formula & symmetry & case & method & remark & result & measured \\
\hline
CsPdTe & C2/m & (010) surface, 9.1 Å film & vdW-DF3-opt1 & doubtful: it includes the strain energy of another functional's geometry & surface energy per unit area 0.7 J m⁻² & - \\
ZrPt$_{6}$Zn$_{5}$ & Cmmm, No. 65 & - & PBEsol & without LO-TO splitting & top zone-centre optical mode 231 cm-1 & - \\
RuOsTe$_{4}$(110) slab & P2/m, No. 10 & 9.6 Å thin film & HISS+SOC & - & valence band maximum below the vacuum level 5.2 eV & - \\
L12 NbRu$_{3}$ & - & Ta$_{Nb}$, sublattice concentration 1/8 & HSE06 & - & electronic density of states near the Fermi level (within about 0.4 eV) 0.844 states/eV per atom & - \\
dizirconium silicide(10-10) slab & P-62m, No. 189 & 6.3 Å thin film & r²SCAN & - & avg. NN distance r$_{NN}$ 2.738 Å; slab thickness between the outermost nuclei 4.674 Å; smallest interatomic separation 2.684 Å & - \\
α-Ga2O3 & R-3c & (0001) surface, 4.5 Å film & rSCAN & - & E$_{vac}$ − E$_{CBM}$ 3.5 eV & Ga2O3 (β): electron affinity 4 eV (bulk) \\
Ga$_{2}$Al$_{3}$BN$_{6}$ & R3, No. 146 & - & HSE06 & - & unit-cell parameter a 5.267 Å; unit cell dimension c 14.70 Å & - \\
In$_{2}$Ga$_{6}$Se$_{7}$S & Cm, No. 8 & - & r2SCAN+D4 & - & harmonic mean of the directional hole effective masses 0.333 mₑ & - \\
NbNi$_{2}$Si$_{2}$ & I4/mmm, No. 139 & - & PET-OMat-S (machine-learned potential) & - & bulk modulus B$_{0}$ 190 GPa & - \\
Ta$_{5}$Mo & Cmmm, No. 65 & - & v2-sregTM & - & electronic density of states near the Fermi level (within about 0.4 eV) 1.163 states/eV per atom & - \\
In$_{2}$Al$_{2}$NP$_{3}$ & Pmm2, No. 25 & Ge$_{P}$ (site 1 of 2), sublattice concentration 1/12 & r²SCAN & - & unit-cell parameter a 3.916 Å; lattice constant b 7.584 Å; unit cell dimension c 5.424 Å; ⟨d$_{NN}$⟩ (dopant site, 4-fold coordination) 2.506 Å; relative change in volume per atom 0.880 % & - \\
InGa3Te3Se & P3m1 & S substituting for Se, 1 in 4 & BEEF-vdW & doubtful: it includes the strain energy of another functional's geometry & substitution energy -0.1 eV & - \\
NaFeGe$_{2}$O$_{6}$ pyroxene(001) slab & - & 7.9 Å thin film & r2SCAN+rVV10 & not the ground state & valence band maximum below the vacuum level 6.6 eV & - \\
ZrMoO$_{4}$ & Cmmm, No. 65 & neutral V$_{Mo}$, 24-atom simulation cell, with respect to the elemental phases & LDA & doubtful: it includes the strain energy of another functional's geometry & defect formation energy 1.4 eV & - \\
lithium hexachloroiridate(IV) & R-3, No. 148 & - & r²SCAN & - & electronic density of states near the Fermi level (within about 0.4 eV) 0.480 states/eV per atom; spin polarization near the Fermi level -48.82 %; maximum site-projected spin moment 0.559 μB & - \\
Bi$_{4}$S$_{2}$SeTe$_{3}$ & Imm2, No. 44 & - & SOGGA & doubtful: it includes the strain energy of another functional's geometry & formation energy 0.0 eV/atom & - \\